Simulation summary

formula	case	functional	remark	result
SiO2(101) (α-cristobalite) with a trimethylsilyl (TMS) coverage of 2.4 nm⁻², bound through O, and an OH coverage of 2.4 nm⁻²	etch step (*O)Si(CH3)3 + HCl(g) → (*O)SiCl(CH3)2 + CH4(g) (HCl replacing CH3), in-plane supercell area: 1.63 nm2	HSE06-D3(BJ)//r2SCAN+rVV10	not checked against measurements	adsorption energy before reaction (negative if bound) -0.48 eV; reaction energy (from the separated reactants to the separated products) -1.23 eV; reaction energy (from the separated reactants to the adsorbed products, before desorption) -1.39 eV; desorption energy of the gaseous product 0.16 eV
clean germanium (001) surface with a 2×1 reconstruction	reaction AsH2C(CH3)3(g) → AsHC(CH3)3* + H* (dissociative adsorption) at neighbouring atoms of two dimers in one row (bare Ge and bare Ge), 2.56 nm² simulation cell	r2SCAN+rVV10	not checked against measurements	adsorption energy before reaction (negative if bound) -1.29 eV; reaction energy (from the separated reactants to the product) -1.64 eV
otherwise Cl-covered Si(001)-2×1	reaction Ge2H6(g) → Ge2H5* + H* (dissociative adsorption) at the two atoms of one dimer (bare Si and bare Si), 2.36 nm² cell	RPBE//r2SCAN+rVV10	not checked against measurements	adsorption energy before reaction (negative if bound) -0.06 eV; reaction energy (from the separated reactants to the product) -1.77 eV
Si0.5Ge0.5(100)-(2×1) with its dimer atoms each bearing one F	etch step F2(g) → F (on a further Ge) + F (on its neighbour Ge and a further Ge), with the surface's Ge-Ge parted (the first reaction of F2 near the Si-Ge back bond of (*Ge)(*Si)SiF2; once the site has reacted with 1 F2), initial bond lengths of one Si at the site: Si–F 1.59 and 1.59 Å, Si–Si 2.34 Å, Si–Ge 2.38 Å, 1.22 nm² surface cell	r2SCAN+rVV10	not checked against measurements; one random arrangement of the alloy	adsorption energy before reaction (negative if bound) -0.23 eV; reaction energy (from the separated reactants to the product) -4.73 eV
bare Al0.5Ga0.5N(10-10)	reaction NH3(g) → NH2* + H* (dissociative adsorption; NH2 goes to the Ga atom and H to the N atom) at two bonded surface atoms (bare Ga and bare N), 1.27 nm² simulation cell	rev-vdW-DF2//r2SCAN+rVV10	not checked against measurements; one random arrangement of the alloy; the adsorbed state is at another site	adsorption energy before reaction (negative if bound) -1.84 eV
β-Si3N4(0001) with 6.0 OH and 6.0 NH per nm²	etch step (*N)SiF3 + HCl(g) → *NH + SiClF3(g) (HCl breaking the last Si-N back bond; once the site has reacted with 2 HF), 1.50 nm² cell	HSE06-D3(BJ)//r2SCAN+rVV10 with a CCSD(T) cluster correction	not checked against measurements; the reference surface relaxed to a lower form; the surface is metastable, as it has a lower form	adsorption energy before reaction (negative if bound) -0.43 eV; reaction energy (from the separated reactants to the separated products) -0.15 eV; reaction energy (from the separated reactants to the adsorbed products, before desorption) -0.45 eV; desorption energy of the gaseous product 0.30 eV
clean AlN(0001)-2×2 with Al adatoms	reaction N2H4(g) → N2H3* + H* (dissociative adsorption; N2H3 goes to the Al rest atom and H to the Al adatom) at an adatom and the nearest rest atom (bare Al and bare Al), 1.00 nm² cell	HSE06-D3(BJ)//r2SCAN+rVV10	not checked against measurements	adsorption energy before reaction (negative if bound) -2.17 eV; reaction energy (from the separated reactants to the product) -2.54 eV
a-Al2O3 with a surface fluorine concentration of 7.2 at./nm²	etch step *AlF + HF(g) → *AlF-F + H (on 1 O) (HF splitting its H-F bond), at a site with one Al that starts bonded to F at 1.78, O at 1.80, O at 1.88, O at 1.88 and O at 1.88 Å, 1.11 nm² cell	r2SCAN+rVV10	not checked against measurements; one patch of a glass that a learned potential made; one site of one small amorphous model; the surface is metastable, as it has a lower form	adsorption energy before reaction (negative if bound) -1.01 eV